Computed values

Q: What does r2SCAN give for rhombohedral Ru4V3Ta (R-3m, rhombohedral)?
A: The wavelength (dip in reflectance) is 700 nm and the reflectance (dip in reflectance) is 57 %.

Task: estimate the r2SCAN result for hexagonal Nb3RhTe6 (P6322, hexagonal).
Answer: wavelength (dip in reflectance) 570 nm and reflectance (dip in reflectance) 39 %

Task: estimate the r2SCAN result for rhombohedral Zr2Mg3 (R-3m, rhombohedral).
Answer: wavelength (dip in reflectance) 460 nm and reflectance (dip in reflectance) 64 %

Q: What does r2SCAN give for orthorhombic Al5Ag3Ba (Cmcm, orthorhombic)?
A: The wavelength (dip in reflectance) is 690 nm and the reflectance (dip in reflectance) is 57 %.

Q: What does r2SCAN give for Hf3MnCo2 (P4/mmm)?
A: The wavelength (dip in reflectance) is 670 nm and the reflectance (dip in reflectance) is 45 %.

Q: What does r2SCAN give for KV2TeO8 (C2/m)?
A: The wavelength (dip in reflectance) is 600 nm and the reflectance (dip in reflectance) is 7 %.

Q: What does r2SCAN+rVV10 give for tetragonal MgY4Te5 (I4/m, tetragonal)?
A: The wavelength (dip in reflectance) is 520 nm and the reflectance (dip in reflectance) is 11 %.

Task: estimate the r2SCAN result for tetragonal V2BaAs2 (I4/mmm, tetragonal).
Answer: wavelength (dip in reflectance) 610 nm and reflectance (dip in reflectance) 28 %

Task: estimate the r2SCAN result for tetragonal AlPdRhTi (I-4m2, tetragonal).
Answer: wavelength (dip in reflectance) 470 nm and reflectance (dip in reflectance) 46 %

Task: estimate the r2SCAN result for MgNb2Ni9 (P4/mmm).
Answer: wavelength (dip in reflectance) 570 nm and reflectance (dip in reflectance) 63 %

Q: What does r2SCAN give for tetragonal GaMg2SrGe (I4mm, tetragonal)?
A: The wavelength (dip in reflectance) is 400 nm and the reflectance (dip in reflectance) is 43 %.

Q: What does r2SCAN give for orthorhombic NiYCa (Cmcm, orthorhombic)?
A: The wavelength (dip in reflectance) is 670 nm and the reflectance (dip in reflectance) is 54 %.